DFT results

r²SCANh predicts that Li3TlO2 (R-3m) has a magnetic moment of 0.00 μB/atom. r²SCAN predicts that Mg3VO4 (R-3m) has a ρ_calc of 4.14 g/cc, a ΔE vs. competing phases of 6 meV atom⁻¹ and a cohesion energy of 5.43 eV per atom. HSE06 predicts that K2Ni3O4 (R-3m) has a computed band gap of 3.52 eV. r²SCAN gives AuNbTa2 (P42/mmc) a cell volume per atom of 17.7 Å3/atom. r²SCAN predicts that AgPt7B (F-43m) has a magnetic moment of 0.00 μB/atom. r²SCAN+rVV10 predicts that ZnTe (Pm-3n) has a magnetic moment of 0.00 μB/atom. PBEsol+DMFT at 600 K, paramagnetic predicts that V2Tl3Br9 (P63/mmc) (double counting: following, kelvin: 600) has a paramagnetic bandgap Eg calculated with DMFT of 0.4 eV, a maximum single-axis long-lived local moment of the paramagnetic phase from DMFT of 2.1 μB and a max. local √⟨m_z²⟩ (DMFT) of 2.32 μB. HSEsol gives Cu2PdCl4 (C2) a magnetic moment of 0.00 μB/atom. PBE predicts that MnVO4 (C2/c) has a maximum atomic magnetic moment μ_max of 3.08 μB, a magnetisation μ0M of 0.00 T and an energy by which FM order is favored over the best competing order of -19 meV per magnetic atom. r²SCAN predicts that La2O2Te (I4/mmm) has a ρ_calc of 6.47 g/cc and a cohesion energy of 6.47 eV per atom. HSE06 gives NbBaO2N (P4mm) a computed band gap of 2.55 eV. Experiment gives NbBaO2N (perovskite, Pm-3m) a band gap of 1.7 eV. r²SCAN predicts that Sc2AlB2 (Cmmm) has a G-modulus of 119 GPa and a tensile modulus of 272 GPa. r²SCAN predicts that RuMoGe (Pnma) has a G-modulus of 95 GPa and a tensile modulus of 249 GPa. r²SCAN predicts that Ni4ThP2 (P42/mnm) (remark: the magnetic order is undecided) has a magnetic moment of 0.12 μB/atom. r²SCAN+rVV10 predicts that CuFeI4 (I-42m) has a maximum atomic magnetic moment μ_max of 3.65 μB, a magnetisation μ0M of 0.00 T and an energy by which FM order is favored over the best competing order of -25 meV per magnetic atom. GW (G₀W₀@r²SCAN) predicts that α-Sr3P2O8 (R-3m) has a computed band gap of 8.78 eV.